Task: estimate the r2SCAN+rVV10 result for Li3NbS4 in I-42m.
Answer: calculated energy gap 2.75 eV

Task: estimate the hybrid DFT (HSE06) result for Ca2Al2Ge2Te in P63mc.
Answer: calculated energy gap 0.32 eV

Q: What does HSEsol give for CaY2ZnAl2Hf2O12 in I-42d?
A: The calculated energy gap is 6.08 eV.

Task: estimate the r2SCAN+U+rVV10 result for Cu5Al5GeO12 in P2/m.
Answer: calculated energy gap 2.44 eV

Task: estimate the hybrid DFT (HSE06) result for Zn5B12N2 in R-3m.
Answer: calculated energy gap 0.00 eV

Q: What does hybrid DFT (HSE06) give for CaGaAl3O7 in C2?
A: The calculated energy gap is 5.42 eV.

Task: estimate the hybrid DFT (HSE06) result for alpha-GaTe.
Answer: calculated energy gap 1.72 eV
In the lab, it shows a band gap of 1.66 eV (layered, 300 K).

Task: estimate the hybrid DFT (HSE06) result for Be4SeS3 in P63mc.
Answer: calculated energy gap 4.43 eV